Formula	Symmetry	System	Theory	Maximum directional lattice thermal conductivity at room temperature from the Boltzmann transport equation with r2SCAN [W/m-K]	Average lattice thermal conductivity κ_L at room temperature without isotope scattering (Boltzmann transport equation, r2SCAN) [W/m-K]	r2SCAN BTE 4ph share of heat-carrying phonon scattering at room temperature [%]	Mean free path above which phonons carry half of the heat at room temperature (Boltzmann transport, r²SCAN) [nm]	r2SCAN phonon thermal conductivity in the a direction at room temperature from Boltzmann transport theory [W/m-K]	Lattice thermal cond. κ_latt ∥ b (T = 300 K, r2SCAN, Boltzmann eq.) [W/m-K]
Mg2ZnTe3	Imm2	temperature: 300	r²SCAN+rVV10	11.10	10.74	18.5	201.4	11.10	9.90